Simulation summary

formula; space group; system; method; remark; result
ZrCo2; Fd-3m; +1% biaxial strain in the (001) plane; PET-OMat-S (machine-learned potential); -; "E(ε) − E(0) 1.961 meV/atom; average in-plane stress (tensile positive) 2.236 GPa"
ordered Ba0.5Sr0.5TiO3; #107; shear strain of +3% between the [001] and [100] directions; SevenNet-0 (machine-learned potential); doubtful: the reference from which the result counts may be unsound; E(ε) − E(0) 2.278 meV/atom
ordered Ge0.25Si0.75O2; #5; (001) biaxial strain, ε = +4.5%; PET-MAD-S 1.6 (machine-learned potential); -; "E(ε) − E(0) 9.832 meV/atom; average in-plane stress (tensile positive) 2.267 GPa"
Co3PtSi4; R3; +1.12% shear strain between [11-20] and [0001]; GFN1-xTB (tight binding); -; "E(ε) − E(0) 0.295 meV/atom; shear stress τ 0.653 GPa"
cuprous aluminum chloride (CuAlCl4); #10; uniaxial [100] strain of -2.4%; PET-OMat-S+D3(BJ) (machine-learned potential); -; "E(ε) − E(0) 1.147 meV/atom; uniaxial stress (+ tensile, − compressive) -0.720 GPa"
ordered Sn0.5Ge0.5Se; -; nanosheet, biaxial strain ε∥ = +3%; r²SCAN+rVV10; -; "E(ε) − E(0) 10.86 meV/atom; average in-plane stress (tensile positive) 2.436 N/m"
Sr2TiSnO6; #87; uniaxial [001] strain of +2%; DFT-PBE; -; "E(ε) − E(0) 3.265 meV/atom; uniaxial stress (+ tensile, − compressive) 4.077 GPa"
2H-barium manganese trioxide; #194; (0001) biaxial strain, ε = +0.75%; MACE-MPA-0 (machine-learned potential); -; "E(ε) − E(0) 1.034 meV/atom; average in-plane stress (tensile positive) 1.505 GPa"
Sc2Fe17C3; R-3m; +2.4% uniaxial strain along [0001], other dimensions held; DFT-PBEsol; doubtful; E(ε) − E(0) 5.842 meV/atom
TaSSe; -; nanosheet, biaxial strain ε∥ = +1%; SevenNet-0 (machine-learned potential); -; "E(ε) − E(0) 1.962 meV/atom; average in-plane stress (tensile positive) 0.929 N/m"
low quartz (silicon(IV) oxide); -; (0001) biaxial strain, ε = +0.5%; Tersoff (force field); -; "E(ε) − E(0) 0.217 meV/atom; average in-plane stress (tensile positive) 0.515 GPa"
Hf5C2N3; C2/m; -4.5% biaxial strain in the (001) plane, other dimensions held; DFT-PBE; doubtful; E(ε) − E(0) 112.4 meV/atom
PdAu4; #12; (010) biaxial strain, ε = -3%; EAM (force field); -; "E(ε) − E(0) 16.44 meV/atom; average in-plane stress (tensile positive) -5.055 GPa"
monoclinic GaAlO3; #12; (001) biaxial strain, ε = -1%; PET-OMat-S (machine-learned potential); -; "E(ε) − E(0) 2.393 meV/atom; average in-plane stress (tensile positive) -3.692 GPa"
TiSi7C8; #156; (0001) biaxial strain, ε∥ = -4.5%, ε⊥ = 0; PET-OMat-S (machine-learned potential); -; "E(ε) − E(0) 81.58 meV/atom; average in-plane stress (tensile positive) -29.54 GPa"
Zn2HfSnO6; #146; (11-20) biaxial strain, ε∥ = +1.6%, ε⊥ = 0; DFT-PBE; -; "E(ε) − E(0) 6.875 meV/atom; average in-plane stress (tensile positive) 5.542 GPa"
PtCu4; Immm; +2.4% biaxial strain in the (001) plane, other dimensions held; MACE-MPA-0 (machine-learned potential); -; "E(ε) − E(0) 14.32 meV/atom; average in-plane stress (tensile positive) 6.969 GPa"
Fe2Pt3Co3; #99; (001) biaxial strain, ε∥ = +2.4%, ε⊥ = 0; DFT-PBEsol; doubtful; E(ε) − E(0) 22.12 meV/atom
In2GaSb2Bi; Imm2; -1.5% uniaxial strain along [001]; DFT (LDA); -; "E(ε) − E(0) 0.884 meV/atom; uniaxial stress (+ tensile, − compressive) -0.536 GPa"
ordered W0.5Mo0.5S1.25Se0.75; #156; (0001) biaxial strain, ε = +3.6%; GFN1-xTB (tight binding); doubtful: it relaxed to a cell whose proportions differ from the given one's by over 8%; "E(ε) − E(0) 27.23 meV/atom; average in-plane stress (tensile positive) 6.352 GPa"
TaNbO5; P2/m; -1.2% biaxial strain in the (001) plane; PET-MAD-S 1.6 (machine-learned potential); -; "E(ε) − E(0) 0.916 meV/atom; average in-plane stress (tensile positive) -0.621 GPa"
Ga5AlSb6; #156; (11-20) biaxial strain, ε = +1.5%; DFT-PBEsol; -; "E(ε) − E(0) 3.782 meV/atom; average in-plane stress (tensile positive) 1.428 GPa"
barium titanium oxide (BaTiO3); #87; (001) biaxial strain, ε∥ = +2%, ε⊥ = 0; PET-OMat-S (machine-learned potential); -; "E(ε) − E(0) 4.913 meV/atom; average in-plane stress (tensile positive) 2.225 GPa"
ordered Ge0.2Si0.8; #160; shear strain of +3.38% between the [11-20] and [1-100] directions; PET-OMat-S (machine-learned potential); -; "E(ε) − E(0) 4.717 meV/atom; shear stress τ 2.089 GPa"